formula; space group; case; method; remark; result; observed
CoNiPd₂; No. 187; -; MACE-MPA-0 (machine-learned potential); -; "elastic stiffness constant C44 58.55 GPa; Poisson's ratio (Voigt–Reuss–Hill average) 0.319; isotropic aggregate VP 5.042 km/s; shear sound speed (polycrystalline) 2.600 km/s; ΘD (elastic) 364.7 K"; -
Hg3ZnS4; Amm2; Imm2 order; r2SCAN; -; formation enthalpy -0.37 eV atom⁻¹; -
FrCs₃H₄O₄; No. 1; P1-type order, 50% pairs of dissimilar atoms; PBEsol; -; volume 17.8 A^3/atom; -
SrVS3; Cmc21; -; SevenNet-0 (machine-learned potential); -; lowest zone-center optical phonon frequency (negative if imaginary) -55.59 1/cm; -
ZrSi₃C₂Ge₂; No. 115; -; PET-MAD-S 1.6 (machine-learned potential); -; formation enthalpy -0.03 eV atom⁻¹; -
Pb₃HgS₄; No. 215; -; LC-ωPBE; -; volume 32.4 A^3/atom; -
La₂Sb₂Te₃; No. 166; -; r2SCAN+rVV10; -; bulk modulus 27 GPa; -
C₅H₄Cl₂OS₂; No. 15; -; r2SCAN+D3(BJ); -; calculated minimum direct band gap 3.193 eV; -
IrPt₆Ag₃; No. 156; -; HSE06; -; formation enthalpy 0.05 eV atom⁻¹; -
YScCu₂O₄; No. 164; biaxially strained by -3.6% in the (0001) plane; HSE06; -; calculated bandgap 3.92 eV; -
alpha-GeSe; Pnma; +3% biaxial strain in the (001) plane; PBEsol0; -; calculated bandgap 1.92 eV; unstrained GeSe (orthorhombic, Pnma): band gap 1.16 eV
SbTeSe4; C2/c; -; rev-vdW-DF2; -; volume 26.8 A^3/atom; -
monoclinic magnesium wolframate; -; ε_[100] = +0.75%, uniaxial; mBJ; -; electron effective mass m* 3.21 m_e; -
Bi₃SbS₃; No. 11; biaxially strained by -2% in the (100) plane; r2SCAN; -; volume 30.8 A^3/atom; -
Hf₂MnNi₃; No. 166; -; PBEsol; -; volume 13.5 A^3/atom; -
AgSc₄AlSe₈; No. 111; +2.4% [100] uniaxial strain, lateral dimensions fixed; LDA; -; mh* (harmonic average over directions) 1.295 m_e; -
cubic CaNbO₃; -; -; PET-OMat-S (machine-learned potential); -; "Hill-averaged shear modulus GH 56.71 GPa; polycrystalline Young's modulus (Hill) 153.7 GPa; elastic stiffness constant C11 340.4 GPa; elastic stiffness constant C12 94.35 GPa; elastic stiffness constant C44 31.76 GPa; Poisson's ratio (Voigt–Reuss–Hill average) 0.355"; -
Nb₂RhCu₃Al₂; No. 156; -; PET-OMat-S (machine-learned potential); -; lowest zone-center optical phonon frequency (negative if imaginary) 101.5 1/cm; -
Cu₄AlGa₂BS₈; No. 5; -; PBEsol; -; volume 17.0 A^3/atom; -
La₃NbO₇; No. 63; ε_[010] = +0.8%, uniaxial; r2SCAN; -; calculated minimum direct band gap 3.496 eV; -
EuMg₅; No. 12; -; HSE12s; -; magnetic moment per atom 1.23 μB per atom; -
Ca₃Y; No. 65; pressurized to 2 GPa; TPSS; -; "density of electronic states g(E) within roughly 0.2 eV on either side of the Fermi level 1.766 states/eV per atom; average vF 1.601 10⁵ m/s"; -
RbBaTeF; No. 129; -; r2SCAN; doubtful; mh* (harmonic average over directions) 1.169 m_e; -
ZnInGaSe₃Te; No. 1; ε_[100] = +2.4%, uniaxial; r2SCAN; -; volume 28.0 A^3/atom; -